Computed values

DFT (r2SCAN) run on RuSb [Pnma, orthorhombic] finished: shear modulus = 60 GPa, Young's modulus = 159 GPa
r2SCAN+rVV10 run on BaGa2As2 [P21/c] finished: shear modulus = 28 GPa, Young's modulus = 69 GPa
DFT (r2SCAN) run on HfSc5N6 [C2/m, monoclinic] finished: shear modulus = 177 GPa, Young's modulus = 421 GPa
DFT (r2SCAN) run on Al2Si2O7 [C2/c, monoclinic] finished: shear modulus = 88 GPa, Young's modulus = 220 GPa
DFT (r2SCAN) run on BiZrMg [P4/nmm, tetragonal] finished: shear modulus = 23 GPa, Young's modulus = 63 GPa
DFT (r2SCAN) run on GdBiTe [P4/nmm] finished: shear modulus = 33 GPa, Young's modulus = 84 GPa
DFT (r2SCAN) run on In2ZnSiN4 [I-42m, tetragonal] finished: shear modulus = 79 GPa, Young's modulus = 206 GPa
r2SCAN+rVV10 run on CuBiP2S6 [R-3, rhombohedral] finished: shear modulus = 15 GPa, Young's modulus = 39 GPa
DFT (r2SCAN) run on ScInB2O6 [R-3, rhombohedral] finished: shear modulus = 82 GPa, Young's modulus = 214 GPa
DFT (r2SCAN) run on BeSr2O3 [Cmce, orthorhombic] finished: shear modulus = 56 GPa, Young's modulus = 144 GPa
r2SCAN+U run on V4Mg2O9 [P-1, triclinic] finished: shear modulus = 97 GPa, Young's modulus = 251 GPa
DFT (r2SCAN) run on GaNbTi [P63/mmc, hexagonal] finished: shear modulus = 87 GPa, Young's modulus = 220 GPa
r2SCAN+rVV10 run on Ga4P3N [Amm2, orthorhombic] finished: shear modulus = 61 GPa, Young's modulus = 152 GPa
r2SCAN+rVV10 run on Pb3CdSe4 [R-3m] finished: shear modulus = 25 GPa, Young's modulus = 65 GPa
DFT (r2SCAN) run on matlockite-type BaBrF [P4/nmm] finished: shear modulus = 19 GPa, Young's modulus = 50 GPa
DFT (r2SCAN) run on Mg2Ca6O [Fm-3m, cubic] finished: shear modulus = 14 GPa, Young's modulus = 37 GPa